Simulation summary

- Ru₃Rh₅ (Cmmm, no. 65): PBE formation energy from the elements 0.04 eV/atom
- MnCoSb (R3̄m, no. 166): r2SCAN formation energy from the elements -0.08 eV/atom